| Crystal | Symmetry | System | Theory | Result | expt. |
|---|---|---|---|---|---|
| tin selenide (SnSe) | - | freestanding sheet | DFT (PBE) | ionization energy 4.34 eV | - |
| Zn5S3Se2 | R3m | at 3 GPa | DFT (PBEsol) | calculated smallest direct gap 1.615 eV | - |
| 19H-SiC | - | (10-10)-plane biaxial strain: +1% | DFT (PBE) | mean electron mass 0.40 m_e | unstrained SiC (alpha, wurtzite, P63mc): electron mass = 0.6 m_e (300 K) |
| molybdenum indium sulfide (Mo4InS8) | F-43m | - | DFT (PBE) | largest spin moment on one atom 0.119 μB | - |